{"compound": "amorphous InGaZnO4 of low density (5.53 g/cm³)", "system": "In atom (bonded to 5 O at 2.07 to 2.20 Å), defect-free, quenched sample 5", "method": "DFT-r2SCAN", "remark": "such values missed their lab check, which had only other elements; a learned potential made the glass", "¹¹⁵In C_Q [MHz]": 166, "electric field gradient asymmetry parameter": 0.59}